When an ordered alloy formed by replacing 1 out of every 8 P atoms with As in InP (indium monophosphide) [#216] (F-43m In8P7As cell, zero net charge, (111)[11-2] shear deformation with all other strains free to relax) is calculated with RPBE, the shear stress based on instantaneous area at a shear strain γ of 1.4% is 0.33 GPa, the shear stress based on instantaneous area at a shear strain γ of 3.5% is 0.79 GPa, the shear stress based on instantaneous area at a shear strain γ of 7% is 1.49 GPa, the shear stress based on instantaneous area at a shear strain γ of 10.5% is 2.09 GPa, the shear stress based on instantaneous area at a shear strain γ of 14% is 2.61 GPa and the shear stress based on instantaneous area at a shear strain γ of 17.5% is 3.04 GPa.

When BAs (boron monoarsenide) [#216] (under (110)[001] shear, all other stress components relaxed) is calculated with r2SCAN meta-GGA, the shear stress based on instantaneous area at a shear strain γ of 21% is 29.1 GPa, the shear stress based on instantaneous area at a shear strain γ of 23.6% is 30.0 GPa, the shear stress based on instantaneous area at a shear strain γ of 24.5% is 30.0 GPa, the shear stress based on instantaneous area at a shear strain γ of 26.2% is 29.2 GPa and the shear stress based on instantaneous area at a shear strain γ of 28% is -1.15 GPa.